[HSE06 on r2SCAN geometries] amorphous In2O3, In atom (bonded to 6 O; 3.51 Å from the defect) at interstitial H (charge +1; as a hydroxyl; nearest metals In at 2.6 Å, In at 2.6 Å, In at 2.9 Å, In at 3.0 Å and In at 3.2 Å) (remark: such values missed their lab check, which had only other elements; a learned potential made the glass): quadrupole coupling C_Q of ¹¹⁵In = -142 MHz
[r2SCAN+rVV10] a-SiO₂ surface with OH coverage of 4.1 nm⁻², etch step (*O)SiCl3 + HCl(g) + H2O(g) → *OH + H2O(g) + SiCl4(g) (HCl breaking the last Si-O back bond, with H2O as the proton's relay; once the site has reacted with 2 HCl), Si site, starting coordination 1 O (1.61 Å) + 3 Cl (2.01, 2.03, 2.04 Å), rupture of the 1.61 Å bond, lateral cell area 1.45 nm² (remark: this method missed its lab check on barriers; one patch of a glass that a learned potential made; one site of one small amorphous model; the surface is metastable, as it has a lower form): transition-state energy (relative to the separated reactants) = 0.10 eV, reverse barrier (from the adsorbed products) = 0.52 eV
[r2SCAN+rVV10] single Ir atom on freestanding pristine monolayer 1T-PtS₂, at its landing site (remark: this method missed its lab check): distance from the sheet's mid-plane = 2.20 Å
[DFT-r2SCAN] baddeleyite-type HfO₂, C substituting for O paired with an O vacancy, -2 charge state, on the oxygen site with 4 hafnium neighbors between 2.14 and 2.25 Å (remark: such values missed their lab check, which had only other elements; the frozen core may make Hf's shifts 10 to 20% too large): initial-state Hf 4f binding-energy shift from the perfect crystal (one atom 1.7 Å from the defect's centre) = -1.31 eV, initial-state Hf 4f binding-energy shift from the perfect crystal (one atom 1.8 Å from the defect's centre) = -1.50 eV, initial-state Hf 4f binding-energy shift from the perfect crystal (one atom 2.8 Å from the defect's centre) = -0.69 eV, initial-state Hf 4f binding-energy shift from the perfect crystal (one atom 2.9 Å from the defect's centre) = -1.06 eV, initial-state Hf 4f binding-energy shift from the perfect crystal (one atom 3.2 Å from the defect's centre, the lower in value of 2 sorts there) = -0.92 eV, initial-state Hf 4f binding-energy shift from the perfect crystal (one atom 3.2 Å from the defect's centre, the higher in value of 2 sorts there) = -0.48 eV
[CCSD(T)//ωB97X-D3(BJ)] gas-phase ion-pair formation e⁻ + AlMe2(OEt) → AlMe2⁺ + OEt⁻ + e⁻ (remark: not checked against measurements): thermochemical threshold energy at 0 K = 9.60 eV
[HSE06 on r2SCAN geometries] In-Ga-Zn oxide (amorphous, 1:3:6 metal atomic ratio), O atom (of a hydroxyl; neighbours Zn at 1.99 Å (which has 5 O), Zn at 2.00 Å (5 O), Ga at 2.21 Å (5 O); H at 0.989 Å; 0.99 Å from the defect) at interstitial H (charge -1; as a hydroxyl; nearest metals Zn at 2.4 Å, Zn at 2.4 Å, Zn at 2.6 Å, Ga at 2.7 Å and Ga at 2.8 Å) (remark: such values missed their lab check; a learned potential made the glass; metals trap two of the electrons, and in HSE06 such forms are almost never as stable as charge +1; includes a lasting rearrangement of the glass; the sign means little, as η is near 1): quadrupole coupling C_Q of ¹⁷O = -4.19 MHz, field-gradient asymmetry η = 0.94
[PBE0-D3(BJ)/SMD//B3LYP-D4] the aqueous cleavage of the Si-N bond of SiF3-NH2 (a cluster model of silicon nitride) by HF2⁻, 3 further explicit waters, etchant at 1 mol/L, a second alternative to the lowest path found, associative path (remark: this method missed its lab check; rough, as a constrained structure stands in for a saddle; ωB97M-V's Si-N barriers are far below those from measured etch rates): Gibbs energy barrier at 25 °C (largest rise from the reactants or any minimum reached first) = 61.6 kJ/mol
[LDA on r2SCAN+rVV10 geometries] free-standing (100) slab of antipolar orthorhombic (Pbca) ZrO₂ with 6 cation layers, Miller indices referred to a 10.1 × 5.3 × 5.1 Å cell, 4 H₂O adsorbed per 27 Å² surface cell on each side (remark: not checked against measurements; some molecules are loosely bound and turn easily; sensitive to the arrangement of H): magnitude of the difference between its faces' vacuum levels = 0.01 eV
[rev-vdW-DF2] Mo(321) with adsorbed C₂H₂: shortest bond from adsorbate C to surface Mo = 2.17 Å, C-H bond length within the adsorbate = 1.10 Å, C-C bond length within the adsorbate = 1.43 Å
[HSE06 on r2SCAN geometries] amorphous InGaZnO₄ cooled from the melt at 3 K/ps, H atom (neighbours Ga at 1.65 Å (which has 3 O), Zn at 1.71 Å (3 O); nearest O at 2.62 and 2.77 Å) at an O vacancy holding one H (charge +1; as H on metal; the missing O was bonded to 1 In, 1 Ga and 2 Zn; nearest metals Ga at 1.9 Å, Zn at 2.1 Å, Zn at 2.5 Å, In at 2.6 Å and Ga at 3.5 Å) (remark: such values missed their lab check, which had only other elements; a learned potential made the glass): quadrupole coupling C_Q of ²H = 0.077 MHz, field-gradient asymmetry η = 0.31
[scalar-relativistic ωB97M-V] pair of neutral Br and I atoms in vacuum, lowest-energy electronic solution found, vs. two non-interacting atoms (remark: not checked against measurements): interaction energy (2.2 Å apart) = -1.320 eV, interaction energy (2.4 Å apart) = -2.009 eV
[r2SCAN with semicore states] In-Ga-Zn oxide (amorphous, 3:1:2 metal atomic ratio), Zn atom (bonded to 4 O at 1.94 to 2.07 Å), pristine structure from quench run 6 (remark: such values missed their lab check; a learned potential made the glass): quadrupole coupling C_Q of ⁶⁷Zn = -16.3 MHz
[LAK ΔSCF on r2SCAN geometries] TiN(001)/amorphous HfO₂/TiN(001) with an excess of 5.2 O atoms nm⁻², Hf atom (bonded to 5 O at 1.89 to 2.12 Å; 3.5 Å from the defect's centre; 3.4 Å into the amorphous HfO2 from the electrode's outer plane) at La on Hf's site (2.9 Å into the amorphous HfO2 from the electrode's outer plane) in a stack (remark: atoms' shifts narrowly missed their lab check; one small model of the interface; the stack has a lower, rebuilt form; includes a wider rearrangement of the stack; atoms move off their sites; the frozen core made Hf's shifts 21% too large in test molecules): core-level Hf 4f binding-energy shift (relative to the same atom without the defect) = -0.82 eV
[harmonic transition-state theory on rev-vdW-DF2] decomposition of surface-bound CF₃C(O)CC(O)CF(O)O to surface-bound CF₃C(O)CC(O)CFO and oxygen adatom on Cu(111) (remark: this method missed its lab check on barriers): log10 of the forward rate constant in s⁻¹ (200 °C) = 9.4, log10 of the forward rate constant in s⁻¹ (300 °C) = 10.1, log10 of the forward rate constant in s⁻¹ (400 °C) = 10.6, log10 of the backward rate constant in s⁻¹ (300 °C, per site at unit coverages) = 6.8
[a collision-limit estimate on ωB97M-V//PBE0-D3(BJ)] the gas-phase reaction Ge(CH2tBu)Cl3 → GeCl3 + CH2tBu (remark: not checked against measurements): log10 of an upper bound on the high-pressure rate constant in s⁻¹ (200 °C) = -14.9, log10 of an upper bound on the high-pressure rate constant in s⁻¹ (300 °C) = -8.8, log10 of an upper bound on the high-pressure rate constant in s⁻¹ (400 °C) = -4.4
[r2SCAN+rVV10] O-covered Ir(111) (0.25 ML, fcc sites, 2×2), Cl atom (bonded to Ir of the surface; one of 3 alike) of reacted GeCl4 (split into ClGe (on Ir) and 3 × Cl (on Ir)), at a coverage of 0.98/nm² (remark: other products may be lower): bond length Cl-Ir (to the surface) = 2.31 Å, height above the adsorbate-free surface's top heavy atom = 1.1 Å
[optB88-vdW//r2SCAN+rVV10] bare TiN(100), reaction RuCp2 → C10H9Ru* + H* (by C-H scission, with the H going to the surface's N; RuCp2 = bis(cyclopentadienyl)ruthenium) at a full inhibitor layer of butanethiol (bound by BuSH → C4H9S* + ½ H2; 5.6 per nm²), less one molecule per cell,, 1.78 nm² cell (remark: not checked against measurements; other bonds change too; the reference layer relaxed to a lower form): reaction energy (from the separated reactants to the adsorbed products) = 2.39 eV
[r2SCAN+rVV10] bare MgO(100), reaction Mg* + BCl3(g) → [1 B in Mg's place, with 1 Cl adsorbed]* + MgCl2(g) at a top Mg atom (originally bonded to 5 O), 1.41 nm² cell (remark: not checked against measurements): reaction energy of the conversion = 0.81 eV
[r2SCAN ΔSCF on r2SCAN+rVV10 geometries] bare Ru(0001), surface Ru atom (bonded to 9 Ru, and to F of the adsorbate; level with the adsorbate-free surface's top heavy atom; one of 4 alike) beside intact adsorbed WF6, coverage 0.99 per nm² (remark: its lab check passed, but had no case like this): core-level Ru 3d5/2 binding energy (from the Fermi level, calibrated to one measured line) = 279.78 eV, core-level Ru 3d5/2 binding-energy shift (relative to the substrate's own line) = -0.21 eV, initial-state part of the Ru 3d5/2 shift (relative to the substrate's own line) = -0.14 eV, final-state (screening) part of the Ru 3d5/2 shift (relative to the substrate's own line) = -0.07 eV
[r2SCAN+rVV10] vacuum-separated Hf₀.₅Zr₀.₅O₂ (001) slab containing 6 cation planes and constructed from the non-centrosymmetric orthorhombic structure (space group Pca2_1), polar axis c, Hf and Zr in alternate planes, at -1.5% biaxial strain, bare, faces named by its polarization as cut (remark: not checked against measurements): energy of the equally strained crystal that it was cut from relative to the bulk monoclinic (P21/c) phase without strain = 63.1 meV per cation
[DFT-HSE06] substitutional F on the O site in amorphous In-Zn-O (In:Zn = 1:3), EF = E_CBM, μ referenced to ½F₂ and ½O₂ (remark: a learned potential made the glass; not checked against measurements; some sites trap no further electrons): standard deviation over sites of the formation energy (charge +1) = 0.36 eV
[ωB97M-V//ωB97X-D3(BJ)] the gas-phase dissociation HfCpMe2 → HfMe2 + Cp (remark: not checked against measurements; the spin-orbit correction may lower a closed shell slightly too much): bond dissociation energy at 0 K = 4.43 eV
[r2SCAN+rVV10] CO adsorbed on the clean, buckled-dimer Ge(100)-p(2×2) surface, adsorbed as the whole molecule, 0.78 per square nanometre: net Bader charge on the adsorbate = -0.19 e, vacuum level shift on adsorption = -0.09 eV
[LAK ΔSCF on r2SCAN geometries] In-Ga-Zn oxide (amorphous, 2:3:1 metal atomic ratio), Ga atom (neighbours O at 1.81, 1.86 and 1.88 Å; H at 1.60 Å; nearest metal Zn at 3.06 Å; 1.6 Å from the defect) at an O vacancy holding one H (charge +1; as H on metal; the missing O was bonded to 2 In, 1 Ga and 1 Zn; nearest metals Ga at 1.8 Å, In at 2.1 Å, Zn at 2.5 Å, In at 2.5 Å and In at 3.6 Å) (remark: not checked against measurements; a learned potential made the glass; without the cell's charged background, about 0.2 eV higher per unit of positive charge): core-level Ga 2p binding-energy shift (relative to its element's mean in the defect-free film) = 0.07 eV
[DFT-PBEsol] polar orthorhombic (Pca21) Hf0.5Zr0.5O2 with La on 12.5% of the cation sites, Si on 6.25% of the cation sites and compensating vacancies on 3.12% of the O sites, stress-free, one quasi-random Hf13Zr13La4Si2O62 cell, single domain, axis 1 the long one and 3 along the polarization as counted from fluorite (remark: not checked against measurements): elastic constant C44 = 54 GPa, elastic constant C55 = 43 GPa, elastic constant C66 = 50 GPa
[scalar-relativistic LDA] an isolated pair of neutral Ge and Hf atoms, lowest electronic state found, head-on collision, by centre-of-mass energy (remark: not checked against measurements): distance of closest approach (at 300 eV) = 0.883 Å, distance of closest approach (at 1000 eV) = 0.660 Å, distance of closest approach (at 3000 eV) = 0.4849 Å
[a collision-limit estimate on CCSD(T)//PBE0-D3(BJ)] the gas-phase reaction AlCl3(C2H4) → AlCl3 + C2H4 (remark: not checked against measurements): log10 of an upper bound on the high-pressure rate constant in s⁻¹ (200 °C) = 11.5, log10 of an upper bound on the high-pressure rate constant in s⁻¹ (300 °C) = 12.4, log10 of an upper bound on the high-pressure rate constant in s⁻¹ (400 °C) = 13.0
[r2SCAN+rVV10] intralayer interstitial Mn in free-standing monolayer WS₂ (2H phase) (remark: the same atoms are lower as another defect; such values missed their lab check): transition level above valence band (-1/-2) = 2.56 eV, transition level below conduction band (-1/-2) = -0.58 eV, transition level relative to the vacuum level (-1/-2) = -3.39 eV
[TASK on r2SCAN geometries] arsenic-doped SnO₂ (space group P42/mnm) with 4.17% of the tin substituted (1.1×10²¹ dopant atoms/cm³), periodic neutral impurities, r2SCAN lattice of the undoped host, spin-orbit coupling neglected (remark: the same calculation in HSE06 missed its lab check): optical effective mass along c (undoped host with as many electrons in rigid bands) = 0.366 m_e, optical effective mass perpendicular to c (undoped host with as many electrons in rigid bands) = 0.442 m_e
[PBE0-D3(BJ)/SMD//B3LYP-D4 with 12 explicit outer waters] reaction [Fe(NO₃)(H₂O)₅]²⁺ + NO₃⁻ ⇌ [Fe(NO₃)₂(H₂O)₄]⁺ + H₂O in aqueous solution, ligand, in any protonation state: nitrate (remark: the same calculation in ωB97M-V/SMD missed its lab check; the method's mean absolute error on like measurements is 2.2 log units): log10 of the binding constant at 25 °C = -1.9
[r2SCAN-D4//ωB97X-D3(BJ)] dissociative attachment (e + ScH → Sc + H⁻, gas phase) (remark: not checked against measurements; a ground state's spin is unsure): thermochemical threshold energy at 0 K = 1.89 eV
[DFT-r2SCAN] β-Si₃N₄, N-on-Si antisite defect, net spin moment: 1 μB for charge 0, 0 μB for charge -1, metastable defect configuration for charge -1 (remark: such energies were too low in their lab check): vertical emission energy if radiative (electron capture at charge 0) = 2.47 eV, vertical photoionization energy (electron release from charge -1) = 3.86 eV, vertical emission energy if radiative (hole capture at charge -1) = 1.13 eV, vertical photoionization energy (hole release from charge 0) = 2.52 eV